{"compound": "ZrW₂TiSi₄", "space_group": "Pmm2", "system": "+1% biaxial strain in the (100) plane, other dimensions held", "method": "r²SCAN", "density of states within about 0.2 eV of the Fermi energy [states/eV per atom]": 0.389}